Simulation summary

With sX-LDA, we obtain for a (010)-oriented surface of AgZnInSe3 [#8] (8.3 Å thin film) a calculated smallest valence-to-conduction band gap at the same k-point of 1.967 eV.
Calculations on a (100)-oriented surface of LaCoIrGe2 [#119] (8.2 Å thin film) with r2SCAN yield a ⟨dNN⟩ of 2.481 Å, a vertical distance between the film's topmost and bottommost nuclei of 6.814 Å and a minimum atomic pair distance r_min of 2.267 Å.